With PET-OMAD-S (machine-learned potential), we obtain for minrecordite (CaZnC2O6) a bulk modulus of 97 GPa.
Calculations on HfMg2B6 [R-3m] with PET-OMAD-S (machine-learned potential) yield a bulk modulus of 184 GPa.